{"formula": "CuAlHf2O6", "sg": "R3", "xc": "HSE", "calculated band-gap energy [eV]": 3.59}